Computed values

## calcium diantimonide (space group Cmcm, #63)
SevenNet-l3i5 (machine-learned potential) results
volume per atom: 29 Å^3/atom

## InGa4As5 (space group Cm, #8), substitutional Sb impurity at the As site (site 2 of 5), substituted fraction x = 1/15
r²SCAN results
calculated HOMO-LUMO energy gap ΔEHL: 0.000 eV